Compound & Space group & Case & Theory & Substitution energy [eV] \\
\hline
monoclinic In$_{2}$Ga$_{4}$P$_{5}$Sb & No. 8 & Pb dopant on a Ga site (site 4 of 4), 1 in 12 & PBEsol & 1.79 \\